CsRb3RhO4 in Cm
functional: DFT (r2SCAN)
net magnetic moment μ: 0.33 μ_B/atom

KNaSmNbO5 in P4/nmm
functional: DFT (r2SCAN)
net magnetic moment μ: 0.56 μ_B/atom

cupric sulfate in P2_1/m, freestanding sheet, number of layers: 2
functional: PBEsol+D3
remark: not the ground state
net magnetic moment μ: 0.00 μ_B/atom

MnFe2Pt8 in C2/m
functional: DFT (PBEsol)
net magnetic moment μ: 1.05 μ_B/atom

CoPd3 in R-3m
functional: DFT (r2SCAN)
net magnetic moment μ: 0.75 μ_B/atom
lab value: CoPd3 (phase not stated): saturation moment per atom = 0.85 μB (extrapolated to 0 K and infinite field, magnetic induction)

FePd2Zn, (110) film, about 8 Å thick
functional: vdW-DF-cx
net magnetic moment μ: 0.84 μ_B/atom

InNiO3(001) slab in Pnma, 10.2 Å thin film
functional: r2SCAN+rVV10
net magnetic moment μ: 0.20 μ_B/atom

SrNiF4(010) slab in Cmc2_1, 21.5 Å thin film
functional: DFT (r2SCAN)
remark: not the ground state
net magnetic moment μ: 0.33 μ_B/atom

ScFeAl2(110) slab in P4/mmm, 4.1 Å thin film
functional: DFT (r2SCAN)
net magnetic moment μ: 0.52 μ_B/atom

Mn2IrRh2PtAlGa in I2_12_12_1
functional: WC
net magnetic moment μ: 1.10 μ_B/atom

double perovskite Sr2CeIrO6(010) slab, 5.8 Å thin film
functional: HISS
net magnetic moment μ: 0.10 μ_B/atom

CoAl2TeO8(100) slab in Cmmm, 9.2 Å thin film
functional: DFT (r2SCAN)
net magnetic moment μ: 0.19 μ_B/atom